Compound & Symmetry & Case & Functional & Remark & Result \\
\hline
β-N4Si3 & - & P_Si–P_Si pair, spin-polarized, total moment 1 μB at charge state +1 and 0 μB at charge state 0, not the lowest-energy structure but a metastable one at charge state +1 & HSE06 hybrid DFT & it has rearranged away from the named sites; one charge is never the lowest (negative U) & configuration-coordinate difference ΔQ between the q = +1 and q = 0 equilibrium geometries 2.18 amu^½ Å; largest atom displacement on changing charge state, +1/0 0.36 Å \\
AlN(10-10), with one OH on each top Al and one H on each top N & - & surface O atom (bonded to H and Al, and to In of the adsorbate; accepting an H bond from N, donating an H bond to O; level with the adsorbate-free surface's top heavy atom) beside intact adsorbed InMe3, coverage 1.08 per nm² & r2SCAN+rVV10 & the surface is metastable, as it has a lower form & O–H bond length 0.98 Å; O–Al bond length 1.76 Å; interatomic distance of the O-In bond (substrate to adsorbate) 2.33 Å; H···A hydrogen-bond length (accepted from N) 2.29 Å; H···O hydrogen-bond length (as donor) 1.80 Å \\
amorphous InGaZnO4 with a low mass density of 4.75 g cm⁻³ & - & mean spectrum of 8 random O atoms, sample 5, generated by quenching, no defect introduced, smeared by 1 eV, energy axis anchored to the peak position measured for ZnO & LAK with a full core hole on r2SCAN geometries & such values missed their lab check; a learned potential made the glass & O K-edge onset energy (σ = 0.25 Mb) 532.13 eV; O K-edge absorption centroid position in the 528–548 eV window 538.56 eV; energy position E_max of the only O K-edge XAS maximum 535.3 eV \\
cleavage of ZrI4* into ZrI3* + I* on a D0₂₃ ZrAl3(110) slab terminated by Al & - & - & RPBE//rev-vdW-DF2 & - & intrinsic activation energy of the surface step, from the adsorbed reactant 0.44 eV; transition-state energy relative to the gas-phase reactant -0.82 eV \\
HfO4Si & I41/amd, tetragonal & F_O–Si_Hf pair, charge +2, spin 1/2, about C1 symmetry, nucleus: F with 1 Si at 1.64 Å and 1 Hf at 2.47 Å, part of the defect, 2.82 Å from the atom with the most spin & r2SCAN on HSE06 geometries & in a test radical the isotropic part was over 25% off the all-electron value & isotropic part of the fluorine-19 hyperfine coupling -10.2 MHz; ¹⁹F axial hyperfine parameter (A∥ − a_iso)/2 2.06 MHz \\
HfZrO4 & Pc & Mg on Hf's site next to Ti on Hf's site, polar orthorhombic phase, Hf and Zr in alternate (001) planes, charge -1, spin 1/2, about C1 symmetry, nucleus: O with 1 Mg at 2.10 Å, 1 Hf at 2.28 Å and 1 Zr at 2.29 Å, with the most spin & HSE06 hybrid DFT & this charge is never the stable one & ¹⁷O HFC principal value Aii (lowest in magnitude) 79.9 MHz; intermediate-magnitude principal value of the ¹⁷O hyperfine tensor 81.2 MHz; largest-magnitude principal value of the ¹⁷O hyperfine tensor -304 MHz; core-polarisation term of the isotropic ¹⁷O HFCC 109 MHz \\
IrO2 & P42/mnm, tetragonal & He_i defect, He dissolved from He gas into its most stable position, adjacent to 6 O and 2 Ir & r2SCAN meta-GGA & not checked against measurements & E_sol (no ZPE) 2.06 eV; zero-point-corrected energy of solution ΔE_sol 2.18 eV \\
bare Ir(111) & - & band of the antisymmetric deformation of CH3 bonded to Al and Ir (the lower in wavenumber of 2 such; one mode per cell) at the reacting site before the step Cl* + AlMe2* → AlMe2Cl (earlier: AlMe2Cl monomer dissociates at its bond to Cl), 1.0 nm² cell & r2SCAN+rVV10 & such values missed their lab check in r2SCAN+rVV10 & vibrational frequency in the harmonic approximation 1413 cm-1; ν̃_harm with H replaced by ²H 1028 cm-1 \\
thermal ALD of Cu on Cu(111) from Cu(hfac)(cod), then CH3CH2I, then H2 & - & doses: 10 Pa for 2 s then 100 Pa for 10 s then 100 Pa for 10 s, with 5 s purges, cod: 1,5-cyclooctadiene, hfac: hexafluoroacetylacetonate & a mean-field microkinetic model on r2SCAN+rVV10//rev-vdW-DF2 (worse than guessing on published processes) & this model missed its lab check; the precursor already loosens a ligand as it lands; the model has no sink for the precursor's carbon, so any that stays limits growth; unlimited, CVD-like growth from an endless supply of gas & net Cu GPC at 100 °C 3.5 atoms/nm² \\
the reaction SiH2I2* → SiHI2* + H* on Si-terminated TaSi2(10-12) precovered with 6.5 I per nm² & - & 1.53 nm² cell & harmonic transition-state theory on r2SCAN+rVV10//rev-vdW-DF2 & the same calculation in rev-vdW-DF2 missed its lab check on clean surfaces' barriers; the surface itself rearranges; an adsorbed state may be short-lived; it may split as it lands; the barrier may be far too high, as the path may not begin at the reactant's lowest pose; the search may have missed a lower arrangement of the layer; a lower path, on which other bonds change too, may exist & log₁₀ of the forward rate constant kf (s⁻¹) at 200 °C -13.4; log₁₀ of the forward rate constant kf (s⁻¹) at 300 °C -8.9; log₁₀ of the forward rate constant kf (s⁻¹) at 400 °C -5.7 \\
the third intermediate in the aqueous cleavage of the Ge-O bond of Ge(OH)-OGeOH (a cluster model of GeO) by F⁻ & - & 3 further explicit waters, etchant at 1 mol/L, associative path; at this point: adduct & ωB97M-V/SMD//B3LYP-D4 & - & Wiberg bond order (WBO) of the germanium–oxygen bond to the leaving group 0.44; net atomic charge of the germanium centre from intrinsic atomic orbitals 0.84 e; intrinsic atomic orbital (IAO) charge of the departing oxygen -0.76 e \\
interstitial H near the interface of SiO2 on GaN(1-100) & - & 0.1 Å into the amorphous SiO2 from interface 1, bonded to 1 O at charge +1, bonded to 1 Si at charge -1 & r2SCAN meta-GGA & one site in one model; a metastable level in HSE06; the H stays a proton, with its electrons on the stack's own atoms; the same calculation in HSE06 missed its lab check & Fermi level position above the GaN VBM where the stable charge state changes between 0 and -1 1.87 eV \\
amorphous oxide of In and Zn in the atomic ratio 1:2 & - & O atom (bonded to 1 In and 3 Zn; 3.44 Å from the defect) at an O vacancy (charge +2; the missing O was bonded to 2 In and 2 Zn; nearest metals Zn at 2.3 Å, Zn at 2.3 Å, In at 2.7 Å, In at 3.0 Å and Zn at 3.0 Å) & LAK on r2SCAN geometries & such values missed their lab check; a learned potential made the glass & C_Q(¹⁷O) -2.00 MHz \\
4H-CSi & - & Cl replacing C next to vanadium replacing Si, 4H polytype, charge +3, spin 1/2, on the quasi-cubic site of C and the quasi-cubic site of Si, about Cs symmetry, nucleus: V with 4 C at 1.88 to 2.22 Å, 1 Cl at 2.47 Å and 3 Si at 2.57 to 2.62 Å, part of the defect and with the most spin & PBEsol on HSE06 geometries & transition-metal guests' couplings missed their lab check; the orbital term is left out, and may be large & isotropic ⁵¹V hyperfine coupling constant -97.4 MHz; ⁵¹V anisotropic hyperfine coupling constant b (A∥ = A_iso + 2b) -75.2 MHz \\
rutile-phase TiO2 containing 2 Sc and 1 Mo in place of Ti atoms per 16 formula units & - & lowest-energy configuration found, zero stress, Fmm2, ideal rutile axes a ≤ b & PBEsol on r2SCAN+rVV10 geometries & not checked against measurements; the rutile cell can't hold a distortion that may lower it; functionals give different space groups & mean Born dynamical charge of molybdenum in the a direction 8.10 e; ⟨Z*bb⟩ of Mo 8.10 e; site-averaged BEC of Mo along c 7.72 e; mean Born dynamical charge of oxygen in the a direction -2.98 e; ⟨Z*bb⟩ of O -2.98 e; site-averaged BEC of O along c -3.59 e \\
amorphous oxide of In and Zn in the atomic ratio 2:1 & - & Zn atom (bonded to 4 O at 1.92 to 1.99 Å), sample 3, generated by quenching, no defect introduced & HSE06 on r2SCAN geometries & such values missed their lab check; a learned potential made the glass & QCC C_Q for Zn-67 -14.8 MHz \\
amorphous In-Ga-Zn oxide (In:Ga:Zn = 2:3:1) & - & Zn atom (bonded to 4 O at 1.95 to 1.99 Å), defect-free, quenched sample 5 & r2SCAN meta-GGA & such values missed their lab check; a learned potential made the glass & QCC C_Q for Zn-67 20.3 MHz; quadrupole asymmetry parameter η 0.68 \\
clean Ru(0001) surface & - & surface Ru atom (bonded to 9 Ru, and to Ru of the adsorbate; level with the adsorbate-free surface's top heavy atom; one of 2 alike) beside intact adsorbed RuCp2, coverage = 0.99/nm2 & r2SCAN ΔSCF on r2SCAN+rVV10 geometries & its lab check passed, but had no case like this; partly dissociated, with a bond stretched by over 18% & Ru 3d5/2 BE (vs. EF, one-point calibration to experiment) 279.74 eV; ΔBE(Ru 3d5/2) vs. the substrate peak -0.26 eV; initial-state contribution to the Ru 3d5/2 core-level shift relative to the substrate peak -0.18 eV; Ru 3d5/2 final-state shift vs. the substrate line -0.08 eV \\
process CH3C(O)OOH + SiF(OH)(GeH3)2 → CH3COOH + SiF(OH)(GeH3)(OGeH3) in the aqueous phase & - & undissociated species, c = 1 mol/L, pure H2O as implicit solvent only & LC-ωPBE-D3(BJ)/SMD//B3LYP-D4 & checked against only a few measurements & Gibbs free energy of reaction at 25 °C -473.2 kJ/mol \\
Ni & Fm-3m, cubic & self-supporting film (orientation (110), thickness 1.84 nm), number of atomic layers N = 15 & DFT (PBEsol) & this method missed its lab check on elements' work functions & work function Φ 4.63 eV \\
CHCNH2 adsorbed on Al/Cu-terminated η2-CuAl (001) (b < c < a axis convention) & - & - & detailed balance with unit sticking on optB88-vdW//rev-vdW-DF2 & the same calculation in rev-vdW-DF2 missed its lab check on binding energies & log10 k_des (s⁻¹) at 200 °C -10.1; log10 k_des (s⁻¹) at 300 °C -5.2; log10 k_des (s⁻¹) at 400 °C -1.7 \\
reaction 6 AlH3(N(CH3)3)(g) + 1/3 Ru3(CO)12(g) → RuAl6(s) + 6 N(CH3)3(g) + 4 CO(g) + 9 H2(g) & - & - & rev-vdW-DF2 & this method missed its lab check, putting depositions too far uphill & electronic energy of reaction 1.09 eV; ΔrG at 200 °C, pi = 1 bar for every gas -7.10 eV; ΔrG at 300 °C, pi = 1 bar for every gas -8.68 eV; ΔrG at 400 °C, pi = 1 bar for every gas -10.26 eV \\
Al3Ti & I4/mmm, tetragonal & freestanding [110]-oriented nanowire, 0.86 nm in diameter,, tI8 D0₂₂ lattice, 20 atoms per period, as Al15Ti5, at 300 K, current parallel to the wire & r2SCAN meta-GGA & not checked against measurements; magnetic here, unlike the bulk, perhaps spuriously; a lower magnetic state may have been missed & conductance in the ballistic limit 2.55 G₀; Sharvin conductance per unit area 0.342 ×10¹⁵ S/m²; ballistic G/A as a fraction of the bulk value 0.693; σ/σ_bulk (same constant τ) 0.419; G↑/(G↑ + G↓) in the ballistic limit (↑ = majority spin) 49 % \\
hydroxylated monoclinic HfO2(001), with 7.6 bridging OH per nm², then modified (OH replaced by Cl: 0.9 per nm²) & - & recoil ejection of Cl from the surface, outermost Cl atom with 2 Cl-Hf bonds to the surface, 6.525 eV recoil along the outward surface normal, 1.06 nm² cell, 0 K, single trajectory & r2SCAN molecular dynamics & - & maximum attractive force on the departing Cl atom 1.87 eV/Å; upward displacement of the Cl atom at maximum force 0.85 Å; zenith angle of the direction of travel as the ejected Cl clears the surface 8 °; parallel kinetic energy E∥ of Cl on clearing the surface 0.05 eV; slab kinetic energy as the Cl atom clears the surface 0.41 eV; largest substrate-atom displacement u_max at the instant the emitted Cl gets clear 0.64 Å \\
amorphous oxide of In and Ga in the atomic ratio 1:1 & - & Ga atom (bonded to 4 O; 3.76 Å from the defect) at an O vacancy (charge 0; the missing O was bonded to 3 In and 1 Ga; nearest metals Ga at 1.5 Å, In at 2.0 Å, In at 2.4 Å, In at 2.5 Å and Ga at 3.5 Å) & r2SCAN meta-GGA & such values missed their lab check; a learned potential made the glass & ⁷¹Ga quadrupole coupling constant (C_Q) 25.0 MHz; quadrupole asymmetry parameter η 0.38 \\
homogeneous gas reaction in which Rh(CH2CHCH2)(CO)2 and Ga(CH3)3 swap ligands to yield Rh(CH3)(CO)2 and Ga(CH2CHCH2)(CH3)2 & - & - & PW6B95-D3(BJ)//ωB97X-D3(BJ) & not checked against measurements & ΔHr(T = 298 K) 161.1 kJ/mol \\
GaN & - & Li_Ga–Sc_Ga pair, 0 charge state, spin-1, near-Cs symmetry & DD-PBE0 on HSE06 geometries & - & total gallium spin population -0.03 electrons; total lithium spin population 0.06 electrons; total nitrogen spin population 1.97 electrons; total scandium spin population 0.01 electrons \\
amorphous In-Ga-Zn oxide (In:Ga:Zn = 3:2:1) & - & Ga atom (bonded to 5 O; 3.94 Å from the defect) at interstitial H (charge -1; as H on metal; nearest metals In at 1.8 Å, Ga at 1.9 Å, Ga at 2.3 Å, In at 2.6 Å and Ga at 3.7 Å) & HSE06 on r2SCAN geometries & such values missed their lab check; a learned potential made the glass; usually not the lowest form at this charge; includes a lasting rearrangement of the glass; the sign means little, as η is near 1 & ⁷¹Ga quadrupole coupling constant (C_Q) -11.1 MHz \\
clean (0001) surface of hexagonal La2O3 & - & surface O atom (bonded to 4 La; 0.8 Å below the adsorbate-free surface's top heavy atom) beside reacted XeF2 (split into Xe (on La) and 2 × F (on La)), coverage = 0.83/nm2 & HSE06 ΔSCF on r2SCAN+rVV10 geometries & its lab check passed, but had no case like this; the substrate's O line converged slowly; other products may be lower; a little less sure, as it converged slowly & ΔBE(O 1s) vs. the substrate peak 0.18 eV \\
C2H6 adsorbed on Ge(100)-(2×1), with one OH and one H on each dimer, and every OH on the same side of the row & - & coverage 0.78 per nm², intact & HSE06-D3//r2SCAN+rVV10 & not checked against measurements & electronic adsorption energy ΔE_ads, exothermic negative -0.23 eV \\
additional gallium atom in the amorphous Ni55W45 matrix & - & starting positions at the largest voids, after relaxation, mean over sites & RPBE on r2SCAN geometries & the same calculation in r2SCAN missed its lab check; a learned potential made the glass; other atoms move most in some hops; single hops understate the barrier to diffusion & smallest single-jump activation barrier 2.03 eV \\
freestanding GaN thin film with (0001) orientation and 7 cation layers derived from the wurtzite structure (P63mc) & - & p(2×2), +P face capped with 3 OH⁻ and −P face with 3 H⁺, 1 Sc on Ga sites per 35 Å², dopants in the top cation layer of the −P face & r2SCAN+rVV10 & not checked against measurements; sensitive to the arrangement of H; the k-mesh can miss a band edge & ionisation energy of the positively polarised face 5.12 eV; VBM depth below the vacuum level of the negative polar face 4.22 eV; electron affinity of the positive polar surface 2.90 eV; electron affinity of the negative polar surface 2.00 eV; calculated bandgap energy (counting any surface states) 2.22 eV \\